## orthorhombic Eu₂SrCo₆P₆ (Immm)
PBE+U results
formation energy from the elements: -0.86 eV/atom

## trigonal PdPtSbNa (P3m1)
revTPSS results
remark: doubtful: it includes the strain energy of another functional's geometry
formation energy from the elements: -0.03 eV/atom

## trigonal PtSSe (P3m1)
PBE+D3(BJ) results
formation energy from the elements: -0.38 eV/atom

## monoclinic CoPdSi₂ (P2₁)
PET-OMat-S (machine-learned potential) results
formation energy from the elements: -0.41 eV/atom